PET-OMat-S (machine-learned potential) predicts that the (001) surface of InAlSe2 (indium aluminum selenide) (space group C2/c, no. 15) (film thickness 22.1 Å) has a specific surface energy of 0.3 J/m^2.

r2SCAN gives the (010) surface of Rb2CuVS4 (space group Fddd) (13.2 Å film) a specific surface energy of 0.3 J/m^2.

HSE06 gives the (101) surface of intermetallic MgHf2Ir3 (space group P4/mmm, no. 123) (film thickness 9.0 Å) (remark: doubtful: it includes the strain energy of another functional's geometry) a specific surface energy of 2.4 J/m^2.

HSE06 predicts that the (001) surface of Ta2WC3 (tantalum tungsten carbide) (space group I4/mmm, no. 139) (film thickness 6.6 Å) (remark: doubtful: it includes the strain energy of another functional's geometry) has a specific surface energy of 1.5 J/m^2.

SevenNet-l3i5 (machine-learned potential) gives the (010) surface of C2MoN2Zr3 (space group Cm, no. 8) (film thickness 6.4 Å) a specific surface energy of 2.2 J/m^2.

r2SCAN gives the (101) surface of La3Ta2N6 (lanthanum tantalum nitride) (space group I4/mmm, no. 139) (film thickness 11.9 Å) a specific surface energy of 1.3 J/m^2.

MS1 gives the (11-20) surface of HfZr2TiN4 (hafnium zirconium titanium nitride) (space group P3m1, no. 156) (film thickness 7.7 Å) (remark: doubtful: it includes the strain energy of another functional's geometry) a specific surface energy of 2.4 J/m^2.

HSE06 predicts that the (010) surface of Fe3Pt2Ni (space group C2/m) (7.9 Å film) (remark: doubtful: it includes the strain energy of another functional's geometry) has a specific surface energy of 2.0 J/m^2.

AM05 gives the (110) surface of In2STe (space group Pmn21, no. 31) (film thickness 9.4 Å) (remark: doubtful: it includes the strain energy of another functional's geometry) a specific surface energy of 0.2 J/m^2.

r²SCAN+SOC predicts that the (100) surface of intermetallic YbGa2Al2 (space group I4/mmm, no. 139) (film thickness 8.3 Å) has a specific surface energy of 1.0 J/m^2.

r²SCAN+rVV10 gives the (100) surface of Rb2AgVSe4 (rubidium silver vanadium selenide) (space group Fddd, no. 70) (film thickness 4.4 Å) (remark: doubtful: it includes the strain energy of another functional's geometry) a specific surface energy of 0.8 J/m^2.

PBEsol predicts that the (100) surface of intermetallic Pt8Ag (space group I4/mmm, no. 139) (film thickness 10.1 Å) has a specific surface energy of 2.2 J/m^2.

PBEsol gives the (10-10) surface of Ba2Ag (space group P-3m1) (16.4 Å film) a specific surface energy of 0.4 J/m^2.

r2SCAN gives the (001) surface of YSc2Te4 (yttrium scandium telluride) (space group C2/m, no. 12) (film thickness 19.2 Å) a specific surface energy of 0.9 J/m^2.

PET-OMat-S (machine-learned potential) gives the (101) surface of BaPbCl4 (barium lead chloride) (space group P4/mmm, no. 123) (film thickness 12.2 Å) a specific surface energy of 0.1 J/m^2.

HISS gives the (11-20) surface of Cs2K2HgSb2 (cesium potassium mercury antimonide) (space group R-3m, no. 166) (film thickness 6.1 Å) (remark: doubtful: it includes the strain energy of another functional's geometry) a specific surface energy of 0.2 J/m^2.

PET-OMAD-S (machine-learned potential) gives the (10-10) surface of Pt3B2 (platinum boride) (space group R-3c, no. 167) (film thickness 3.4 Å) a specific surface energy of 1.5 J/m^2.

r²SCAN+rVV10 gives the (100) surface of Fr4RbBr5 (francium rubidium bromide) (space group Immm, no. 71) (film thickness 10.2 Å) a specific surface energy of 0.2 J/m^2.

HSE12s+SOC predicts that the (001) surface of IrBiSe (iridium bismuth selenide) (space group P213, no. 198) (film thickness 6.3 Å) (remark: doubtful: it includes the strain energy of another functional's geometry) has a specific surface energy of 0.9 J/m^2.

r2SCAN gives the (101) surface of intermetallic Au8Al (space group I4/mmm, no. 139) (film thickness 3.6 Å) a specific surface energy of 1.1 J/m^2.

PET-OMAD-S (machine-learned potential) predicts that the (100) surface of SrCd2Ge2 (strontium cadmium germanide) (space group I4/mmm, no. 139) (film thickness 4.5 Å) has a specific surface energy of 0.7 J/m^2.

BEEF-vdW predicts that the (11-20) surface of intermetallic CoCu5Sn6 (space group R-3, no. 148) (film thickness 7.0 Å) (remark: doubtful: it includes the strain energy of another functional's geometry) has a specific surface energy of 0.9 J/m^2.

PBEsol gives the (100) surface of Au4In2SnSb (gold indium tin antimonide) (space group I4/mmm, no. 139) (film thickness 8.4 Å) a specific surface energy of 0.5 J/m^2.

PBEsol predicts that the (11-20) surface of AsHgP (space group R3m, no. 160) (film thickness 20.3 Å) (remark: doubtful: the cells may differ in a second way, such as a distortion that only some of them made, so their differences needn't come from the stated change) has a specific surface energy of 0.6 J/m^2.

r²SCAN+SOC gives the (010) surface of Ag2AlTe3 (silver aluminum telluride) (space group Cc, no. 9) (film thickness 6.6 Å) (remark: doubtful: it includes the strain energy of another functional's geometry) a specific surface energy of 0.4 J/m^2.

HSE06 predicts that the (100) surface of Hg3STe2 (space group Cmc21, no. 36) (film thickness 13.4 Å) (remark: doubtful: it includes the strain energy of another functional's geometry) has a specific surface energy of 0.1 J/m^2.

MACE-MPA-0 (machine-learned potential) predicts that the (10-10) surface of intermetallic Ti2Ru3Ga (space group P-3m1, no. 164) (film thickness 7.4 Å) has a specific surface energy of 2.6 J/m^2.

r²SCAN+SOC predicts that the (100) surface of HfTiTa2Ge2 (hafnium titanium tantalum germanide) (space group I4mm, no. 107) (film thickness 7.6 Å) (remark: doubtful: it includes the strain energy of another functional's geometry) has a specific surface energy of 2.4 J/m^2.

PET-OMAD-S (machine-learned potential) predicts that the (110) surface of TaAu2Cu (space group P4mm) (10.1 Å film) has a specific surface energy of 1.7 J/m^2.

MS1 predicts that the (110) surface of potassium tetrafluoropalladate(II) (space group C2/m, no. 12) (film thickness 5.0 Å) (remark: doubtful: it includes the strain energy of another functional's geometry) has a specific surface energy of 0.3 J/m^2.

mBEEF predicts that the (100) surface of Y3GeC (space group Cmcm) (3.7 Å film) (remark: doubtful: it includes the strain energy of another functional's geometry) has a specific surface energy of 0.9 J/m^2.

r2SCAN predicts that the (110) surface of intermetallic TiVFeCo (space group F-43m, no. 216) (film thickness 8.2 Å) (remark: doubtful) has a specific surface energy of 2.3 J/m^2.